Hf₀.₅Zr₀.₅O₂ [P2₁/c, monoclinic], chemically disordered alloy
functional: r2SCAN
alloy mixing energy E_mix: 0.5 meV/atom
interaction parameter Ω: 0.006 eV per shared site
D_calc: 7.92 g/cm^3
relative volume of mixing ΔV_mix/V_Vegard: 0.0 %

Ba1 Cu1 P3 Si2 [P2₁/m, monoclinic], Ba vacancy defect (Vac_Ba), under the most favorable growth conditions for the defect
functional: r2SCAN with HSE06 band edges
remark: further charges may be stable
defect formation energy at the valence band maximum (q = -2): 3.14 eV

(100)-oriented Rh1 Ru1 Ta1 Zn1 surface [F4̄3m, cubic], top layer half a layer of RuRh, then TaZn
functional: r2SCAN
isotropic part of the surface stress tensor (positive for tension): 2.7 N/m

insoluble anhydrite (CaSO₄), (100)-oriented surface, top layer O, then CaSO₂
functional: r2SCAN
shift of the outer O atoms toward the vacuum, relative to the slab midplane: -0.04 Å

β-Ga₂O₃, Ge replacing Ga adjacent to In replacing Ga (Ge_Ga–In_Ga)
functional: HSE06
remark: shallow levels aren't counted
only stable charge state: 1 e

α-Al₂O₃ [R3̄c, rhombohedral], Y replacing Al adjacent to an O interstitial (Y_Al–Oᵢ)
functional: HSE06
remark: Y_Al–O_i(-2) is lower with its parts further apart; shallow levels aren't counted
lowest stable q: -2 e

(102)-oriented Be1 Cd1 Te2 surface [I4̄2d, tetragonal], top layer Te, then Cd₂Be₂Te₂, from the bulk band edges
functional: HSE06
EA: 2.99 eV

MnSiO3 [Pbcn], (110) surface, ending in O over Mn
functional: r2SCAN+U
filled surface-state position with respect to the VB maximum: 0.21 eV
isotropic part of the surface stress tensor (positive for tension): 2.0 N/m

HgTe₀.₈₈₁S₀.₁₁₉ [P3₂21, trigonal], chemically disordered alloy
functional: r2SCAN+rVV10
enthalpy of formation: -0.15 eV per atom

PrErH2Cl4 [P-6m2], interstitial Cl
functional: HSE06
remark: 4f levels left out
ε(1+/1−) − Ev: 2.65 eV
Ec − ε(1+/1−): 2.34 eV

(0001)-oriented La5 O13 Si3 surface [P6₃/m, hexagonal], top layer La, then 3 O
functional: r2SCAN
isotropic part of the surface stress tensor (positive for tension): 0.2 N/m

AsP [C2/m], As vacancy, in the growth that favours it most
functional: r2SCAN+rVV10 with HSE06 band edges
E_form (EF at midgap): 1.25 eV

(210)-oriented Ge3 O8 Zn2 surface [P4₃32, cubic], top layer O, then half a layer of Zn and Ge₂O₃, from the bulk band edges
functional: r2SCAN
ionization potential (IP): 7.72 eV

(211)-oriented ordered Mg₀.₇₅Zn₀.₂₅Se surface [P4̄3m, cubic], top layer half a layer of Mg₂Se₂, then MgZnSe₂
functional: r2SCAN+rVV10
average surface energy: 0.79 J/m2
filled surface-state position with respect to the VB maximum: 0.45 eV
half the trace of the mean surface stress tensor (tensile positive): 0.3 N/m

β-V₂O₅, C replacing O (C_O), defect on 2e at 0.68, 0.25, 0.0, at the chemical potentials of the phases the host would decompose to
functional: r2SCAN+rVV10 with HSE06 band edges
E_form (EF at midgap): 2.08 eV

PtP2O6 [Pmna], Pt vacancy
functional: r2SCAN with HSE06 band edges
remark: further charges may be stable
ε(1−/2−) − Ev: 1.92 eV
Ec − ε(1−/2−): 2.47 eV

ordered Mg₀.₅Zn₀.₅SnAs₂ [I4̄, tetragonal], Mg antisite on the Sn site (Mg_Sn), 2d position, fractional coordinates 0, 0.5, 0.75
functional: r2SCAN+rVV10 with HSE06 band edges
remark: further charges may be stable
N_unpaired (q = -1): 1
N_unpaired (q = -2): 0.00

Sr2BN2F [Pnma], N vacancy, site 4c at 0.32 0.25 0.73
functional: r2SCAN with HSE06 band edges
remark: further charges may be stable
N_unpaired (q = +1): 0.00
N_unpaired (q = 0): 1

monoclinic HfO₂, Al replacing Hf adjacent to Mg replacing Hf (Al_Hf–Mg_Hf)
functional: HSE06
binding energy (Al_Hf¹⁻ + Mg_Hf²⁻ -> (Al_Hf-Mg_Hf)³⁻, energy cost of separating the pair): -0.18 eV

LiTa3O8 [C2/c], W on Ta's site, site 4e at 0 0.67 0.25
functional: DD-RSH-CAM
ε(1+/0) − Ev: 4.08 eV
Ec − ε(1+/0): 2.14 eV
ε(0/1−) − Ev: 4.51 eV
Ec − ε(0/1−): 1.70 eV
ε(1−/2−) − Ev: 5.14 eV
Ec − ε(1−/2−): 1.07 eV

(102)-oriented C3 Cl2 La3 surface [P2₁/c, monoclinic], top layer La, then LaC₂Cl
functional: r2SCAN
isotropic part of the surface stress tensor (positive for tension): 1.2 N/m

(114)-oriented O8 Pb1 Zr3 surface [I4̄2m, tetragonal], top layer half a layer of O, then 2 O (out of 3 O) and PbZr, from the bulk band edges
functional: HSE06
ionization potential (IP): 8.52 eV

Cl6 Cs2 Li1 Sc1 [R3̄m, rhombohedral], Mg replacing Li (Mg_Li)
functional: r2SCAN+rVV10 with HSE06 band edges
remark: further charges may be stable
PL band width W(300 K) for hole capture by the 0 state: 0.52 eV

Pt₀.₁₅W₀.₈₅Se₂ [P6₃/mmc, hexagonal], chemically disordered alloy
functional: r2SCAN+rVV10
remark: The cell didn't keep the structure that is given, since its atoms moved up to 1.4 Å from their sites, so its values are those of a distorted form
alloy mixing energy E_mix: 46.0 meV/atom
interaction parameter Ω: 1.082 eV per shared site
D_calc: 8.89 g/cm^3
relative volume of mixing ΔV_mix/V_Vegard: 3.0 %